Relaxed structures from a DFT study of interstitial O near the interface of amorphous ZrO2 on amorphous Al2O3

They can include metastable forms and reference structures, such as a clean host or a free molecule. Learned potentials proposed many of the starting structures, and made any amorphous part.

A periodic cell (Al52O159Zr40), relaxed in r2SCAN:
251
Lattice="11 0 0 0 11 0 0 0 23.5601" pbc="T T T"
Al 3.292 7.117 0.035
O 0.721 4.49 0.127
Zr 0.041 6.532 0.152
Zr 4.622 2.266 0.428
Zr 1.116 9.433 0.36
O 9.619 3.083 0.501
O 3.735 5.386 0.505
O 2.313 0.127 0.568
O 7.121 7.217 0.553
Zr 8.124 1.808 0.833
Zr 4.465 9.98 0.989
O 10.113 8.25 1.066
Zr 8.065 8.879 1.072
O 1.714 7.522 1.194
O 4.388 7.758 1.365
O 8.579 10.946 1.455
O 7.452 4.925 1.604
O 0.837 1.908 1.654
O 6.305 9.788 1.699
Zr 5.337 5.774 1.862
O 4.362 1.077 1.992
O 4.993 3.676 2.004
O 10.239 5.827 2.104
Zr 10.984 3.78 2.163
O 0.806 9.717 2.396
O 6.963 1.656 2.611
O 3.366 9.872 2.675
Zr 2.047 0.556 2.76
O 1.606 4.269 3.06
Zr 10.648 7.963 3.085
O 8.463 8.922 3.135
Zr 2.954 7.913 3.151
O 3.912 6.123 3.325
Zr 7.349 10.775 3.349
Zr 8.244 5.279 3.428
O 6.618 6.642 3.379
Zr 5.115 2.403 3.603
O 9.458 3.522 3.574
O 1.285 6.958 3.783
O 3.192 1.641 4.07
O 6.916 3.922 4.283
O 8.918 0.597 4.375
O 9.344 6.89 4.392
O 0.908 0.68 4.464
O 6.073 9.598 4.467
Zr 2.583 5.051 4.594
O 4.343 3.928 4.695
Zr 7.39 7.914 4.887
O 10.935 8.882 4.958
Zr 8.305 2.467 5.074
O 3.357 8.389 5.066
O 6.366 1.495 5.166
O 1.761 3.418 5.645
Zr 10.372 10.727 5.576
O 7.435 5.98 5.798
O 8.572 9.34 5.817
Zr 2.249 1.41 5.951
Zr 5.704 4.796 6.029
O 4.062 0.412 6.144
O 1.423 5.947 6.145
Zr 4.664 9.441 6.093
Zr 10.682 7.128 6.168
O 10.013 1.961 6.319
O 10.033 5.111 6.304
O 4.026 5.961 6.34
O 6.364 8.298 6.645
O 7.646 3.377 6.787
O 1.214 10.857 6.793
O 4.78 3.303 7.224
Zr 0.607 4.085 7.18
Zr 5.681 1.438 7.29
O 0.929 8.088 7.507
O 7.714 0.747 7.565
Zr 8.386 5.177 7.64
Zr 2.727 6.906 7.614
Zr 7.691 9.637 7.615
O 9.843 10.439 7.634
O 9.323 7.192 7.77
O 5.707 10.399 7.811
O 1.476 2.322 7.921
O 3.575 8.79 7.893
O 6.332 5.273 8.052
Zr 9.424 1.609 8.27
O 9.925 3.698 8.467
O 1.39 5.421 8.533
Zr 0.668 9.895 8.49
O 3.868 1.043 8.645
Zr 5.075 4.131 9.147
O 6.114 2.296 9.165
O 3.889 5.994 9.229
Zr 4.242 10.164 9.422
O 8.246 9.076 9.506
O 10.798 0.718 9.59
Zr 2.3 1.815 9.728
O 8.578 5.533 9.691
O 5.556 8.476 9.737
O 2.134 10.494 9.79
O 3.179 3.669 9.922
Zr 9.518 7.389 9.968
O 10.991 8.79 10.129
O 8.727 2.215 10.166
O 2.148 7.441 10.236
Zr 1.966 5.333 10.469
O 5.969 10.787 10.524
O 0.754 3.657 10.605
Zr 9.606 3.998 10.673
Zr 4.212 7.319 10.764
O 5.841 3.954 11.044
Zr 6.119 1.694 11.079
O 10.758 6.034 11.1
Zr 6.976 9.112 11.1
O 4.052 1.454 11.305
O 3.649 9.186 11.349
O 6.213 7.038 11.366
Zr 10.038 0.78 11.516
Zr 1.549 9.032 11.586
O 1.49 1.425 11.653
O 8.636 7.84 11.726
O 8.024 0.593 12.008
O 3.336 5.98 12.104
O 10.287 2.596 12.305
Al 0.997 3.072 12.32
O 8.431 4.348 12.328
O 10.963 10.16 12.365
Al 6.672 4.4 12.496
O 6.525 6.289 12.558
Al 2.965 1.211 12.742
Al 10.92 6.257 12.88
O 6.473 2.423 13.046
O 1.236 7.476 12.997
O 0.843 4.74 13.119
O 7.017 9.046 13.2
Al 7.829 7.348 13.306
O 2.192 10.489 13.376
O 2.369 2.852 13.485
Al 8.149 1.422 13.633
O 4.375 0.629 13.768
O 9.327 6.298 13.782
Al 2.902 6.615 13.755
O 9.794 0.7 13.962
O 3.675 8.218 14.114
Al 0.395 10.727 14.09
Al 8.588 4.585 14.284
O 6.798 4.654 14.252
Al 5.628 1.633 14.421
Al 3.663 10.037 14.405
O 8.726 2.838 14.58
O 4.508 5.894 14.632
O 7.011 0.545 14.729
Al 1.629 4.089 14.772
Al 6.924 9.762 14.828
O 6.924 7.331 15.007
O 0.908 1.241 15.065
Al 10.3 2.14 15.134
O 2.062 5.84 15.188
Al 5.029 7.57 15.175
O 10.901 3.899 15.427
Al 5.486 4.665 15.387
O 10.928 9.677 15.428
O 5.269 9.51 15.457
O 5.23 2.861 15.634
O 8.307 9.26 15.828
O 3.16 10.846 15.918
O 2.439 3.212 16.137
O 8.551 5.237 16.059
Al 2.262 1.367 16.189
Al 8.284 7.41 16.207
O 10.048 7.137 16.453
O 9.762 1.268 16.584
Al 10.332 5.224 16.631
Al 9.418 10.473 16.558
Al 0.143 8.493 16.71
O 4.379 7.357 16.827
Al 2.369 6.271 16.944
O 5.938 4.936 17.116
Al 4.407 10.322 17.169
O 1.708 7.928 17.327
Al 5.567 2.409 17.378
O 5.372 0.735 17.512
Al 7.718 4.674 17.546
O 0.826 5.505 17.509
O 7.31 2.87 17.559
O 7.402 7.217 17.737
O 8.086 0.011 17.82
Al 8.583 1.687 17.79
O 10.407 9.714 17.837
O 2.544 1.564 17.903
Al 2.583 3.405 17.934
O 3.268 5.177 18.037
Al 5.642 7.635 18.014
O 9.691 4.394 18.154
O 5.575 9.355 18.204
O 3.011 10.087 18.355
O 4.454 3.17 18.606
Al 4.957 4.989 18.658
Al 2.187 8.669 18.868
Al 6.918 10.278 18.886
O 1.23 3.543 19.126
Al 0.23 5.037 19.195
O 7.686 5.141 19.276
Al 2.716 0.518 19.415
O 9.168 2.095 19.368
O 5.338 6.597 19.375
Al 10.73 10.388 19.444
Al 8.042 7.001 19.493
O 0.889 0.652 19.709
O 9.762 6.921 19.688
O 7.683 8.895 19.722
Al 8.879 3.876 19.818
O 0.747 9.009 19.855
O 1.174 6.267 20.115
O 3.106 7.923 20.138
O 6.722 0.456 20.277
Al 1.026 2.311 20.386
O 2.778 1.992 20.469
O 5.388 4.444 20.457
Al 4.007 3.209 20.559
Al 0.061 7.569 20.603
O 9.485 10.813 20.593
Al 8.283 1.304 20.743
O 3.78 10.637 20.722
O 10.335 4.269 20.751
Al 2.731 6.308 20.973
O 7.898 3.084 21.114
Al 5.739 6.094 21.194
O 7.274 6.984 21.192
O 3.004 4.52 21.308
Al 5.285 0.31 21.436
Al 7.253 8.723 21.417
Al 3.982 8.893 21.366
O 5.096 2.234 21.578
O 5.67 9.385 21.731
Al 6.397 3.477 21.855
O 4.333 6.953 21.933
O 0.436 2.382 22.083
O 0.087 8.074 22.312
Al 9.515 10.632 22.339
O 8.431 0.998 22.513
Al 10.349 3.839 22.546
O 6.381 5.083 22.615
O 1.945 6.325 22.606
O 8.412 9.286 22.616
O 9.406 5.487 22.94
O 3.102 8.927 23.002
Al 2.477 4.53 23.077
O 0.041 10.951 23.103
O 5.077 0.38 23.212
O 2.741 2.758 23.413
Al 1.254 1.51 23.485
O 6.573 2.713 23.515
Al 7.755 5.675 23.553

A periodic cell (Al52O159Zr40, charge +1, net moment 1 μB), relaxed in r2SCAN:
251
Lattice="11 0 0 0 11 0 0 0 23.5601" pbc="T T T"
O 0.688 4.503 0.142
Al 3.269 7.13 0.082
Zr 0.005 6.554 0.168
Zr 4.608 2.249 0.421
Zr 1.094 9.458 0.379
O 9.589 3.093 0.521
O 3.717 5.404 0.545
O 2.297 0.141 0.579
O 7.051 7.215 0.565
Zr 8.112 1.78 0.817
O 10.07 8.284 1.046
Zr 8.008 8.9 1.047
Zr 4.46 9.977 1.046
O 1.642 7.543 1.285
O 4.356 7.773 1.414
O 8.58 10.922 1.421
O 7.433 4.951 1.605
O 0.832 1.929 1.663
O 6.293 9.807 1.76
Zr 5.347 5.791 1.873
O 4.322 1.068 1.995
O 4.996 3.663 1.989
O 10.196 5.854 2.115
Zr 10.99 3.789 2.153
O 0.755 9.796 2.397
O 6.949 1.601 2.585
O 3.329 9.864 2.735
Zr 2.08 0.593 2.765
Zr 10.624 8.052 3.05
O 1.613 4.309 3.052
O 8.479 8.919 3.109
Zr 2.943 7.923 3.249
Zr 8.293 5.327 3.397
O 3.914 6.147 3.359
O 6.626 6.667 3.397
Zr 7.414 10.768 3.439
Zr 5.176 2.382 3.574
O 9.494 3.586 3.58
O 1.224 7.04 3.924
O 3.289 1.611 4.115
O 9.067 0.714 4.212
O 6.948 3.9 4.214
O 9.386 6.952 4.398
O 0.981 0.744 4.473
O 6.047 9.554 4.458
Zr 2.644 4.992 4.585
O 4.405 3.935 4.653
Zr 7.452 7.932 4.872
Zr 8.362 2.49 5.024
O 10.908 8.963 4.96
O 6.484 1.427 5.143
O 3.411 8.34 5.183
Zr 10.415 10.824 5.523
O 1.805 3.403 5.643
O 7.531 5.964 5.707
O 8.479 9.636 5.653
Zr 5.832 4.753 5.94
Zr 2.347 1.418 5.972
Zr 10.896 7.137 6.046
Zr 4.764 9.432 6.131
O 1.586 5.914 6.162
O 4.153 0.397 6.256
O 10.05 1.976 6.293
O 10.174 5.162 6.296
O 4.151 5.879 6.468
O 7.709 3.443 6.715
O 6.492 8.295 6.661
O 1.315 10.865 6.78
O 4.84 3.229 7.105
Zr 0.726 4.132 7.206
Zr 5.773 1.409 7.356
O 1.082 8.092 7.443
O 7.799 0.797 7.614
Zr 8.473 5.242 7.552
Zr 2.875 6.912 7.647
Zr 7.811 9.683 7.57
O 9.936 10.459 7.584
O 9.366 7.301 7.67
O 1.562 2.339 7.915
O 6.41 5.292 7.948
O 5.822 10.362 7.907
O 3.746 8.754 7.979
Zr 9.544 1.623 8.251
Zr 0.753 9.872 8.437
O 9.999 3.753 8.458
O 1.516 5.486 8.55
O 3.951 1.008 8.848
Zr 5.034 4.213 8.924
O 6.145 2.407 9.142
O 4.064 6.078 9.417
O 0.007 0.765 9.528
O 8.408 9.285 9.487
Zr 4.326 10.078 9.516
O 8.557 5.58 9.611
Zr 2.251 1.785 9.765
O 3.185 3.663 9.774
O 2.189 10.432 9.841
Zr 9.487 7.453 9.889
O 0.07 8.729 10.049
O 8.906 2.19 10.14
O 5.797 8.508 10.162
O 2.298 7.435 10.354
Zr 2.115 5.353 10.481
O 0.799 3.74 10.641
Zr 9.599 4.06 10.612
O 5.88 10.985 10.639
O 5.646 4.073 10.896
Zr 5.669 1.916 11.064
O 10.657 6.076 11.085
Zr 4.458 7.313 11.069
Zr 7.307 9.624 11.177
O 3.75 1.634 11.435
Zr 10.212 0.867 11.466
Zr 1.587 9.029 11.54
O 3.708 9.174 11.46
O 8.485 7.852 11.592
O 1.314 1.468 11.765
O 8.274 0.319 11.948
Al 6.488 4.9 12.102
O 3.269 5.948 12.247
O 6.185 6.607 12.238
O 10.177 2.769 12.277
O 8.172 4.475 12.258
O 10.979 10.135 12.305
Al 0.894 3.203 12.367
Al 10.784 6.32 12.849
Al 2.78 1.254 12.898
O 6.543 2.061 12.914
O 1.11 7.516 13.035
Al 7.602 7.373 13.112
O 0.716 4.833 13.208
O 7.016 9.121 13.161
O 2.152 10.494 13.418
Al 8.162 1.33 13.526
O 2.241 2.929 13.543
O 5.624 4.282 13.589
O 9.151 6.332 13.697
O 4.29 0.665 13.797
Al 2.617 6.691 13.751
O 9.867 0.758 13.873
Al 8.533 4.551 14.124
O 3.581 8.179 14.123
Al 0.36 10.686 14.073
Al 5.669 1.535 14.392
Al 3.639 10.039 14.417
O 8.685 2.819 14.473
O 6.727 4.64 14.506
O 7.069 0.472 14.746
Al 1.557 4.107 14.833
O 4.419 5.831 14.788
Al 6.907 9.702 14.83
O 6.817 7.325 14.878
O 0.901 1.209 15.097
Al 10.262 2.119 15.113
Al 4.978 7.587 15.134
O 2.008 5.853 15.244
O 5.226 9.48 15.383
O 10.855 9.643 15.403
O 10.858 3.849 15.476
Al 5.262 4.455 15.523
O 5.223 2.654 15.725
O 8.255 9.167 15.839
O 8.463 5.207 15.976
O 3.169 10.848 15.959
Al 8.234 7.293 16.077
Al 2.237 1.362 16.221
O 2.443 3.226 16.169
O 10.01 7.076 16.384
O 9.683 1.222 16.527
Al 10.26 5.19 16.622
Al 9.33 10.42 16.567
Al 0.076 8.456 16.69
O 4.332 7.263 16.767
Al 2.284 6.246 17.006
O 5.829 4.846 17.165
O 1.649 7.912 17.347
Al 4.308 10.308 17.256
Al 5.548 2.306 17.498
Al 7.647 4.678 17.532
O 0.741 5.487 17.537
O 7.271 2.839 17.598
O 7.356 7.088 17.643
O 5.385 0.621 17.765
Al 8.562 1.663 17.78
O 10.354 9.679 17.822
O 8.028 10.992 17.805
O 2.515 1.545 17.932
Al 2.533 3.383 17.984
Al 5.617 7.537 17.966
O 9.582 4.381 18.121
O 3.205 5.155 18.089
O 5.482 9.247 18.122
O 2.919 10.072 18.4
O 4.397 3.124 18.657
Al 4.896 4.938 18.723
Al 6.753 10.312 18.805
Al 2.103 8.647 18.903
O 1.143 3.527 19.13
Al 0.143 5.033 19.22
O 7.604 5.117 19.28
O 9.16 2.052 19.361
O 5.292 6.571 19.368
Al 10.662 10.364 19.43
Al 2.641 0.505 19.469
Al 7.977 6.978 19.457
O 7.556 8.872 19.621
O 0.815 0.636 19.716
O 9.704 6.891 19.657
Al 8.793 3.836 19.798
O 0.665 8.987 19.866
O 1.102 6.242 20.161
O 3.038 7.908 20.166
O 6.668 0.415 20.291
Al 0.929 2.3 20.394
O 2.686 1.987 20.503
O 5.301 4.435 20.498
Al 3.92 3.195 20.625
Al 10.978 7.549 20.613
O 9.417 10.757 20.581
Al 8.234 1.258 20.722
O 10.243 4.243 20.745
O 3.717 10.628 20.753
O 7.793 3.025 21.047
Al 2.666 6.307 21.015
Al 5.703 6.098 21.205
O 7.238 6.996 21.173
O 2.929 4.522 21.349
Al 7.207 8.745 21.344
Al 3.932 8.873 21.393
Al 5.242 0.279 21.456
O 5.026 2.217 21.616
O 5.62 9.37 21.717
Al 6.348 3.461 21.856
O 4.294 6.95 21.95
O 0.391 2.396 22.103
O 0.033 8.065 22.313
Al 9.49 10.61 22.333
O 8.434 1.001 22.495
Al 10.309 3.848 22.558
O 6.37 5.075 22.603
O 8.349 9.282 22.585
O 1.917 6.352 22.664
O 9.381 5.499 22.945
O 3.071 8.921 23.043
Al 2.451 4.543 23.125
O 0.029 10.949 23.077
O 5.073 0.349 23.236
O 2.722 2.769 23.436
Al 1.234 1.52 23.488
O 6.558 2.7 23.508
Al 7.725 5.692 23.545

A periodic cell (Al52O159Zr40, charge +1, net moment 1 μB), relaxed in r2SCAN:
251
Lattice="11 0 0 0 11 0 0 0 23.5601" pbc="T T T"
O 0.688 4.503 0.142
Al 3.269 7.13 0.083
Zr 0.005 6.553 0.168
Zr 4.607 2.249 0.421
Zr 1.094 9.458 0.378
O 9.589 3.093 0.521
O 3.716 5.404 0.546
O 2.297 0.141 0.579
O 7.05 7.215 0.566
Zr 8.112 1.78 0.817
O 10.069 8.284 1.046
Zr 8.008 8.9 1.047
Zr 4.46 9.976 1.047
O 1.641 7.543 1.286
O 4.355 7.773 1.414
O 8.579 10.922 1.421
O 7.433 4.951 1.605
O 0.831 1.928 1.663
O 6.292 9.807 1.761
Zr 5.346 5.791 1.873
O 4.322 1.067 1.995
O 4.996 3.663 1.989
O 10.196 5.853 2.115
Zr 10.99 3.789 2.154
O 0.754 9.797 2.396
O 6.949 1.601 2.585
O 3.328 9.864 2.735
Zr 2.079 0.593 2.765
Zr 10.623 8.052 3.049
O 1.613 4.309 3.052
O 8.479 8.919 3.109
Zr 2.942 7.922 3.249
Zr 8.292 5.326 3.396
O 3.914 6.147 3.359
O 6.625 6.667 3.397
Zr 7.414 10.768 3.44
Zr 5.176 2.382 3.574
O 9.494 3.586 3.581
O 1.223 7.04 3.925
O 3.288 1.61 4.114
O 9.067 0.715 4.211
O 6.947 3.9 4.213
O 9.385 6.952 4.398
O 0.98 0.744 4.473
O 6.046 9.553 4.458
Zr 2.644 4.992 4.585
O 4.405 3.934 4.653
Zr 7.451 7.932 4.871
Zr 8.361 2.49 5.024
O 10.907 8.963 4.96
O 6.484 1.426 5.142
O 3.41 8.34 5.184
Zr 10.415 10.824 5.523
O 1.804 3.402 5.643
O 7.531 5.964 5.706
O 8.477 9.637 5.652
Zr 5.832 4.753 5.94
Zr 2.346 1.417 5.971
Zr 10.896 7.136 6.045
Zr 4.764 9.433 6.131
O 1.586 5.914 6.162
O 4.152 0.397 6.256
O 10.049 1.976 6.293
O 10.174 5.163 6.296
O 4.15 5.879 6.468
O 7.708 3.444 6.715
O 6.492 8.294 6.661
O 1.314 10.865 6.78
O 4.84 3.23 7.105
Zr 0.726 4.132 7.206
Zr 5.772 1.409 7.356
O 1.082 8.092 7.443
O 7.798 0.797 7.615
Zr 8.473 5.242 7.551
Zr 2.875 6.913 7.647
Zr 7.811 9.683 7.57
O 9.935 10.459 7.584
O 9.366 7.301 7.67
O 1.562 2.339 7.915
O 6.41 5.293 7.948
O 5.822 10.362 7.907
O 3.745 8.754 7.979
Zr 9.543 1.623 8.252
Zr 0.752 9.872 8.437
O 9.998 3.753 8.458
O 1.516 5.486 8.551
O 3.951 1.008 8.848
Zr 5.034 4.214 8.924
O 6.145 2.408 9.142
O 4.064 6.079 9.417
O 0.006 0.764 9.528
O 8.407 9.284 9.487
Zr 4.326 10.078 9.516
O 8.557 5.581 9.611
Zr 2.25 1.785 9.765
O 3.185 3.663 9.774
O 2.189 10.432 9.841
Zr 9.486 7.453 9.889
O 0.07 8.729 10.048
O 8.906 2.19 10.14
O 5.797 8.508 10.162
O 2.298 7.435 10.354
Zr 2.114 5.353 10.481
O 0.799 3.74 10.641
Zr 9.598 4.06 10.612
O 5.88 10.986 10.638
O 5.646 4.074 10.896
Zr 5.668 1.917 11.063
O 10.656 6.076 11.085
Zr 4.457 7.314 11.069
Zr 7.307 9.624 11.177
O 3.749 1.634 11.435
Zr 10.211 0.867 11.466
Zr 1.587 9.029 11.54
O 3.707 9.174 11.46
O 8.485 7.852 11.592
O 1.314 1.468 11.765
O 8.274 0.319 11.948
Al 6.488 4.901 12.102
O 3.269 5.948 12.248
O 6.184 6.607 12.238
O 10.176 2.769 12.277
O 8.171 4.475 12.258
O 10.978 10.135 12.305
Al 0.894 3.203 12.367
Al 10.783 6.32 12.849
Al 2.779 1.254 12.899
O 6.542 2.06 12.913
O 1.11 7.516 13.035
Al 7.602 7.373 13.112
O 0.715 4.833 13.208
O 7.015 9.121 13.161
O 2.151 10.494 13.418
Al 8.161 1.33 13.526
O 2.241 2.929 13.543
O 5.623 4.282 13.589
O 9.151 6.332 13.696
O 4.289 0.665 13.797
Al 2.617 6.691 13.751
O 9.866 0.759 13.873
Al 8.532 4.551 14.124
O 3.581 8.179 14.123
Al 0.359 10.686 14.073
Al 5.668 1.535 14.392
Al 3.638 10.039 14.417
O 8.685 2.82 14.473
O 6.726 4.64 14.505
O 7.069 0.472 14.746
Al 1.557 4.107 14.833
O 4.419 5.831 14.788
Al 6.907 9.702 14.83
O 6.817 7.325 14.877
O 0.901 1.209 15.097
Al 10.261 2.119 15.113
Al 4.978 7.586 15.134
O 2.008 5.853 15.245
O 5.225 9.48 15.383
O 10.855 9.643 15.403
O 10.858 3.849 15.476
Al 5.261 4.455 15.523
O 5.222 2.654 15.725
O 8.254 9.167 15.838
O 8.462 5.207 15.976
O 3.168 10.847 15.959
Al 8.234 7.293 16.077
Al 2.236 1.362 16.222
O 2.443 3.226 16.169
O 10.009 7.075 16.384
O 9.682 1.222 16.526
Al 10.259 5.19 16.622
Al 9.329 10.42 16.566
Al 0.075 8.456 16.69
O 4.332 7.263 16.766
Al 2.283 6.246 17.006
O 5.829 4.846 17.165
O 1.649 7.912 17.347
Al 4.308 10.307 17.256
Al 5.547 2.306 17.498
Al 7.646 4.677 17.532
O 0.74 5.487 17.537
O 7.27 2.838 17.598
O 7.356 7.088 17.643
O 5.384 0.62 17.765
Al 8.561 1.662 17.78
O 10.353 9.678 17.822
O 8.027 10.992 17.805
O 2.514 1.544 17.933
Al 2.532 3.383 17.984
Al 5.616 7.536 17.966
O 9.581 4.38 18.121
O 3.204 5.155 18.089
O 5.481 9.246 18.122
O 2.919 10.072 18.4
O 4.396 3.123 18.657
Al 4.896 4.938 18.723
Al 6.753 10.312 18.804
Al 2.103 8.647 18.903
O 1.143 3.527 19.13
Al 0.142 5.034 19.22
O 7.603 5.117 19.28
O 9.159 2.052 19.361
O 5.292 6.57 19.368
Al 10.661 10.364 19.43
Al 2.641 0.505 19.469
Al 7.977 6.978 19.457
O 7.556 8.871 19.621
O 0.814 0.636 19.716
O 9.704 6.889 19.656
Al 8.792 3.836 19.798
O 0.664 8.986 19.866
O 1.102 6.242 20.161
O 3.037 7.908 20.166
O 6.667 0.415 20.291
Al 0.929 2.3 20.394
O 2.685 1.987 20.503
O 5.3 4.435 20.499
Al 3.919 3.195 20.625
Al 10.978 7.549 20.613
O 9.416 10.757 20.581
Al 8.233 1.257 20.722
O 10.242 4.243 20.745
O 3.716 10.628 20.753
O 7.793 3.025 21.047
Al 2.666 6.307 21.015
Al 5.703 6.097 21.205
O 7.237 6.996 21.173
O 2.929 4.521 21.349
Al 7.206 8.745 21.344
Al 3.931 8.873 21.393
Al 5.241 0.279 21.456
O 5.026 2.217 21.616
O 5.619 9.369 21.717
Al 6.347 3.461 21.856
O 4.293 6.95 21.95
O 0.391 2.396 22.103
O 0.033 8.065 22.313
Al 9.489 10.609 22.333
O 8.434 1.001 22.495
Al 10.309 3.848 22.558
O 6.369 5.075 22.603
O 8.348 9.282 22.585
O 1.917 6.352 22.665
O 9.38 5.499 22.945
O 3.07 8.92 23.043
Al 2.45 4.543 23.125
O 0.028 10.949 23.077
O 5.072 0.349 23.236
O 2.721 2.769 23.436
Al 1.234 1.52 23.488
O 6.557 2.7 23.508
Al 7.724 5.692 23.545
